DFT results

Compound & Case & Method & Remark & Bond dissociation energy at 0 K [eV] \\
\hline
gas-phase dissociation 1,4-C6H4F2 → C6H4F (SMILES Fc1cc[c]cc1) + F & parent molecule: 1,4-difluorobenzene & CCSD(T)//ωB97X-D3(BJ) & not checked against measurements & 5.39 \\